{"compound": "SiO2/Si(110)", "system": "Si atom (bonded to 1 O at 1.68 Å and 3 Si at 2.30 to 2.33 Å; 3.9 Å from the defect's centre; 1.1 Å into the Si from the interface) at a Si vacancy (charge -1; spin moment 1 μB; 1.0 Å into the Si from the interface) in a stack", "method": "r2SCAN ΔSCF on HSE06 geometries", "remark": "atoms' shifts narrowly missed their lab check; one small model of the interface; the mean of any spin-split line; the frozen core made Si's shifts 12% too large in test molecules", "ΔE_B(Si 2p) relative to the same atom in the defect-free system [eV]": -0.51}